First-principles data

Compound	Space group	Method	Formation energy [eV per atom]
RbKCl2F8	I-4, no. 82	DFT-r2SCAN	-1.5
CoNiRhPt	I-4m2, no. 119	DFT-r2SCAN	-0.1
Tl5BrCl4	R-3m	r²SCAN+rVV10	-1.1
RbK2BiSe3	P2_13, no. 198	r²SCAN+rVV10	-1.1
MoCoSi	P2_1/m, no. 11	DFT-r2SCAN	-0.4
Ba4CeTh3As8	R-3m	r²SCAN+rVV10	-1.6
AgFe2GaTe4	I-42m	r²SCAN+rVV10	-0.1
La3Co2Zn2	C2/m, no. 12	DFT-r2SCAN	-0.2
RhPt2Bi4	C2/m	DFT-r2SCAN	-0.3
MgIn2Bi	P4/mmm	r²SCAN+rVV10	0.0
NbCuGe2	P4/nmm, no. 129	DFT-r2SCAN	-0.3
TlPu2O6	P-31m	DFT-r2SCAN	-2.4